Computed values

According to r2SCAN meta-GGA, Rh (fcc) sigma-3 (112)[1-10] symmetric tilt grain boundary containing Sn (Rh substitutional site, 3.6 Å off the boundary plane, 1 solute/0.71 nm²) (remark: this method missed its lab check) has a ΔE_seg (bulk Rh substitutional reference, negative = exothermic segregation) of 0.01 eV.